Computed values

HSE06-D3(BJ) run on hydroxylated α-cristobalite SiO2(101) (single silanols, 4.9 OH/nm²), band of the Si-O stretch of OH bonded to Hf and Si (one mode per cell) at the reacting site after the step O-HfBr3* + H2S → O-HfBr2(SH)* + HBr (earlier: HfBr4 binds at O-H and loses Br as HBr), 1.6 nm² per periodic cell (remark: such values missed their lab check in r2SCAN+rVV10; the product may have lower forms) finished: harmonic frequency = 828 cm-1